SevenNet-l3i5 (machine-learned potential) predicts that ordered CoGe₀.₂₅Si₀.₇₅ in #4 has a formation enthalpy of -0.53 eV/atom.

rSCAN predicts that RuRhAl₂ in #6 (remark: doubtful: it includes the strain energy of another functional's geometry) has a formation enthalpy of -0.96 eV/atom.

As measured, unstrained TaSe2 (1T, P-3m1) has a = 3.477, c = 6.272 Å and a density of 8.569 g/cm³. PBE+D3(BJ) predicts that 1T-TaSe₂ (-2% biaxial strain in the (0001) plane) has an a-axis length of 3.371 angstrom, a c of 6.216 angstrom, a mass density of 9.196 g/cm3, an avg. NN distance r_NN of 2.585 angstrom, a smallest first-neighbour distance of tantalum of 2.585 angstrom and a maximum distance from Ta to its first-shell neighbors of 2.585 angstrom.

MACE-MPA-0 (machine-learned potential) gives IrPtO₄ in #65 (+1% uniaxial strain along [100]) a volume per atom of 11.3 A^3/atom.